Simulation summary

Q: What does PBEsol give for Fe2PtMnNi4 [P4/mmm]?
A: The C11 is 260.8 GPa, the C12 is 170.1 GPa, the C13 is 161.6 GPa, the C33 is 308.6 GPa, the C44 is 137.5 GPa and the Poisson's ratio (Hill) is 0.294.